DFT results

Calculations on Os substituting for Ru in SrRu2O6 [P-31m] (1 in 6) with r2SCAN (remark: doubtful) yield a largest on-site spin moment of 1.575 μ_B.
Calculations on K2NaCuF6 [Fm-3m] with optB88-vdW yield a largest on-site spin moment of 1.054 μ_B.
With HSE06, we obtain for orthorhombic perovskite ScVO3 a largest on-site spin moment of 1.615 μ_B.
Calculations on the As_Ti defect in orthorhombic perovskite barium titanate (1 in 6) with r2SCAN yield a largest on-site spin moment of 0.177 μ_B.
With TM, we obtain for KMnCO3F [P-6c2] (remark: not the ground state) a largest on-site spin moment of 4.510 μ_B.
With PBEsol, we obtain for double perovskite LiLa2MoO6 a largest on-site spin moment of 0.511 μ_B.
With HSE12, we obtain for orthorhombic Cl2 I1 V1 [Cmcm] a largest on-site spin moment of 1.930 μ_B.
With RS-DDH, we obtain for the Fr_i^0 defect in cubic francium astatide [Pm-3m] (32-atom cell) a largest on-site spin moment of 0.008 μ_B.